DFT results

RPBE//r²SCAN+rVV10 predicts that the reaction C8H18O3P* + H2 → OctPO3H2 + H* at a full inhibitor layer of octylphosphonic acid (bound by OctPO3H2 → PC8H18O3* + ½ H2; 5.9 per nm²) on bare molybdenum(110) (surface cell area 1.54 nm²) (remark: r2SCAN+rVV10 missed its lab check on layers' densities and losses; other bonds change too) has a maximum barrier from a local minimum on the reaction path of 0.81 eV, a ΔE, separated reactants → separated products of -4.17 eV and a gaseous product desorption energy of -5.59 eV.

transition-state theory on optB88-vdW//r²SCAN+rVV10 gives the reaction NiCp2 → Ni(C5H5)* + C5H5* (NiCp2 = bis(cyclopentadienyl)nickel) at a full inhibitor layer of butanethiol (bound by BuSH → C4H9S* + ½ H2; 5.6 per nm²), less one molecule per cell, on pristine TiN(100) (1.78 nm² supercell, gas pressure 10 Pa) (remark: not checked against measurements; from a constrained structure, not a true saddle; the inhibitors move aside, over an unknown barrier; the reference layer relaxed to a lower form; with estimated vibrations) a common logarithm of the forward reaction rate coefficient (per second, from the adsorbed state) at 250 °C of -28.3.

transition-state theory on rev-vdW-DF2//r²SCAN+rVV10 predicts that the reaction MoO2(acac)2 → MoO2(acac)* + acac* (MoO2(acac)2 = bis(acetylacetonato)dioxomolybdenum) on bare Ru(0001) (1.57 nm² cell, gas at 10 Pa) (remark: this method missed its lab check on sticking probabilities; a bond of the adsorbed molecule is much longer than in the gas; a higher saddle may lie on the way; an unconfirmed saddle; with estimated vibrations) has a common logarithm of the forward reaction rate coefficient (per second, from the adsorbed state) at 250 °C of 8.7.

transition-state theory on r²SCAN+rVV10 predicts that the reaction SiH2(NEt2)2 → SiH2(NEt2)* + NEt2* (SiH2(NEt2)2 = bis(diethylamino)silane) at a full inhibitor layer of butanethiol (bound by BuSH → C4H9S* + ½ H2; 6.1 per nm²), less one molecule per cell, on bare tungsten(110) (1.48 nm² supercell, gas pressure 10 Pa) (remark: not checked against measurements; from a constrained structure, not a true saddle; the inhibitors move aside, over an unknown barrier; the reference layer relaxed to a lower form; the top may be a constrained point on the way into the layer; with estimated vibrations) has a log10 of the pre-exponential factor for the reaction from the adsorbed state in s⁻¹ at 250 °C of 11.5 and a common logarithm of the forward reaction rate coefficient (per second, from the adsorbed state) at 250 °C of -20.3.